PBE gives L12 Ni3Pt a density of states within about 0.2 eV of the Fermi level of 1.599 states/eV per atom, a spin polarisation near the Fermi level of -64.04 % and a largest spin moment on one atom of 0.688 μB. WC predicts that PtPd2 (I4/mmm) (on the lattice of PtNi2) has a density of states within about 0.2 eV of the Fermi level of 1.427 states/eV per atom and a mean Fermi velocity of 4.068 10⁵ m/s.